Simulation summary

## Si(nPr)Cl3 adsorbed on bare monoclinic WO3(001), non-dissociative adsorption, θ = 0.92 nm⁻²
r²SCAN+rVV10 results
remark: not checked against measurements; at best metastable, as a reacted form is lower in r2SCAN+rVV10
adsorption energy (negative if bound): -0.86 eV

## tBuNH2 adsorbed on bare CoSi2(111), ending in a Si-Co-Si trilayer, coverage 0.91 per nm², intact
r²SCAN+rVV10 results
remark: not checked against measurements
adsorption energy (negative if bound): -1.48 eV

## C2H2 adsorbed on Rh(111) precovered with 15.9 Zn per nm², 1.01 nm² cell
rev-vdW-DF2 results
remark: this method missed its lab check on clean surfaces
adsorption energy (negative if bound): -0.64 eV
change in adsorption energy from the clean surface (positive if weaker): 2.22 eV

## SiI2 adsorbed on Ni/Si-terminated NiSi(111)
r²SCAN+rVV10//rev-vdW-DF2 results
remark: the same calculation in rev-vdW-DF2 missed its lab check; the surface itself rearranges; a bond is so stretched that an adsorbate may be little more than its pieces; some starts fell apart, so it may be short-lived
adsorption energy (negative if bound): -3.34 eV
formation energy (against HI(g), SiH4(g) and H2(g)): -3.15 eV

## SiF<sub>2</sub> on Si-precovered Mo(110) (14.3 Si/nm²), A = 1.12 nm²
rev-vdW-DF2 results
remark: this method missed its lab check on clean surfaces
adsorption energy (negative if bound): -1.65 eV
change in adsorption energy from the clean surface (positive if weaker): 0.75 eV

## HfCl4 adsorbed on chlorinated α-Al2O3(0001), with 5.1 terminal Cl and 5.1 bridging OH per nm², non-dissociative adsorption, θ = 0.73 nm⁻²
r²SCAN+rVV10 results
remark: not checked against measurements
adsorption energy (negative if bound): -0.35 eV

## acetic acid adsorbed on Co(0001), with a full layer of H in fcc hollows, non-dissociative adsorption, θ = 1.19 nm⁻²
r²SCAN+rVV10 results
remark: not checked against measurements
adsorption energy (negative if bound): -0.36 eV

## C<sub>2</sub>H<sub>6</sub> adsorbed on TiN(111) with a full monolayer of O at the next N lattice sites and 1/3 ML H bonded to the O, non-dissociative adsorption, θ = 1.08 nm⁻²
r²SCAN+rVV10 results
remark: not checked against measurements; an idealized termination
adsorption energy (negative if bound): -0.29 eV

## NH<sub>3</sub> on anatase TiO<sub>2</sub>(101) fluorinated to 5.2 nm⁻² terminal F plus 5.2 nm⁻² bridging F, non-dissociative adsorption, θ = 0.86 nm⁻²
rev-vdW-DF2//r²SCAN+rVV10 results
remark: not checked against measurements
adsorption energy (negative if bound): -0.65 eV

## MoOCl<sub>3</sub> adsorbed on Si-terminated t-MoSi<sub>2</sub>(112)
RPBE//rev-vdW-DF2 results
remark: the same calculation in rev-vdW-DF2 missed its lab check; some starts fell apart, so it may be short-lived
adsorption energy (negative if bound): -1.42 eV
formation energy (against Mo(s), HCl(g), H2O(g) and H2(g)): -2.07 eV

## Mo(NMe2)4 adsorbed on α-cristobalite SiO2(101) with 4.9 single silanols per nm², non-dissociative adsorption, θ = 0.61 nm⁻²
r²SCAN+rVV10 results
remark: this method missed its lab check
adsorption energy (negative if bound): -0.95 eV

## Al(CH3CH(CH2)CH3)3 adsorbed on Al-terminated θ-CuAl2(001) precovered with 1.1 acac per nm², 1.83 nm² cell, acac: acetylacetonate
rev-vdW-DF2 results
remark: this method missed its lab check on clean surfaces; the surface itself rearranges
adsorption energy (negative if bound): -1.57 eV

## HF on Ge(100)-(2×1) where every dimer carries one OH on one atom and one H on the other, the OH always on the same side of the row, non-dissociative adsorption, θ = 0.78 nm⁻²
RPA+rSE@PBEsol//r²SCAN+rVV10 results
remark: not checked against measurements
adsorption energy (negative if bound): -0.76 eV

## adsorbed Si<sub>2</sub>Cl<sub>6</sub> on Si-terminated NbSi<sub>2</sub>(10-12)
optB88-vdW//rev-vdW-DF2 results
remark: the same calculation in rev-vdW-DF2 missed its lab check
adsorption energy (negative if bound): -0.67 eV
formation energy (against HCl(g), SiH4(g) and H2(g)): -5.58 eV

## HBr on hydroxyl-covered rutile SnO<sub>2</sub> (110) with μ1-OH and bridging OH densities of 4.7 and 4.7 nm⁻², respectively, non-dissociative adsorption, θ = 0.78 nm⁻²
RPBE-D3//r²SCAN+rVV10 results
remark: not checked against measurements; depends on the slab's thickness; at best metastable, as a reacted form is lower in r2SCAN+rVV10
adsorption energy (negative if bound): -0.29 eV

## AlMe2Cl adsorbed on the bare TiC(100) surface, non-dissociative adsorption, θ = 0.82 nm⁻²
r²SCAN+rVV10 results
remark: this method missed its lab check; counts from the monomer, though the vapour can be largely dimers
adsorption energy (negative if bound): -2.09 eV

## AlH2(acac) adsorbed on Al-terminated RuAl(100), acac: acetylacetonate
r²SCAN+rVV10//rev-vdW-DF2 results
remark: the same calculation in rev-vdW-DF2 missed its lab check
adsorption energy (negative if bound): -3.06 eV
formation energy (against Al(s), CH4(g), H2O(g) and H2(g)): 1.87 eV

## CH<sub>4</sub>/Cu<sub>2</sub>O(111) adsorption system with a bare substrate, non-dissociative adsorption, θ = 0.81 nm⁻²
RPBE-D3//r²SCAN+rVV10 results
remark: distant slab atoms move, so it may depend on the cell's size; the surface is metastable, as it has a lower form
adsorption energy (negative if bound): -0.27 eV

## AlMe2Cl adsorbed on Si0.5Ge0.5(100)-(2×1), with one Cl on each dimer atom, non-dissociative adsorption, θ = 0.82 nm⁻²
ωB97M-V//r²SCAN+rVV10 results
remark: not checked against measurements; one random arrangement of the alloy; counts from the monomer, though the vapour can be largely dimers; at best metastable, as a reacted form is lower in r2SCAN+rVV10
adsorption energy (negative if bound): -0.60 eV

## SiHCl<sub>3</sub> adsorbed on the Ni(111) surface
RPBE//rev-vdW-DF2 results
remark: the same calculation in rev-vdW-DF2 missed its lab check; some starts fell apart, so it may be short-lived
adsorption energy (negative if bound): 0.34 eV
formation energy (against HCl(g), SiH4(g) and H2(g)): -1.80 eV

## VOCl3 adsorbed on bare Cu(111), coverage 1.14 per nm², intact
vdW-DF2 results
remark: the same calculation in r2SCAN+rVV10 missed its lab check
adsorption energy (negative if bound): -0.99 eV

## adsorbed NH<sub>3</sub> on a bare monoclinic HfO<sub>2</sub> (001) surface, non-dissociative adsorption, θ = 0.95 nm⁻²
RPA@PBEsol//r²SCAN+rVV10 results
remark: not checked against measurements; the surface is metastable, as it has a lower form
adsorption energy (negative if bound): -1.52 eV

## HCl/NiAl(110) adsorption system with a bare substrate, non-dissociative adsorption, θ = 1.08 nm⁻²
vdW-DF2 results
remark: the same calculation in r2SCAN+rVV10 missed its lab check
adsorption energy (negative if bound): -0.21 eV

## SiH(NMe2)3 adsorbed on amorphous Si3N4 with 4.3 NH2 and 4.3 NH per nm², non-dissociative adsorption, θ = 0.86 nm⁻²
HSE06-D3//r²SCAN+rVV10 results
remark: not checked against measurements; one small patch, and a learned potential made the glass; the surface is metastable, as it has a lower form
adsorption energy (negative if bound): -0.93 eV